| Compound | Theory | Remark | Bond dissociation energy at 0 K [eV] |
|---|---|---|---|
| splitting of a free MoO3 molecule into neutral MoO2 and O fragments | r²SCAN-D4//ωB97X-D3(BJ) | not checked against measurements | 6.08 |